Q: What does r²SCAN ΔSCF on r²SCAN+rVV10 geometries give for a surface N atom (bonded to H and Si, and to Si of the adsorbate; accepting an H bond from N, donating an H bond to N; level with the adsorbate-free surface's top heavy atom) beside the adsorbed product of the step N-SiH2(NHtBu)* + NH2 → N-SiH(NH2)(NHtBu)* + H (earlier: SiH2(NHtBu)2 binds at N-H and loses NHtBu as tBuNH2) on β-Si3N4(0001) surface with 6.0 NH2 and 6.0 NH groups per nm² (at a coverage of 0.67/nm²) (remark: its lab check passed, but had no case like this; the product may have lower forms)?
A: The EB(N 1s) (adsorbate-free surface E_vac = 0, calibrated to one experimental line) is 401.19 eV, the ΔEB(N 1s) relative to the substrate line is 0.77 eV, the initial-state contribution to the N 1s core-level shift relative to the substrate peak is 0.31 eV and the relaxation contribution to the N 1s chemical shift with respect to the substrate peak is 0.46 eV.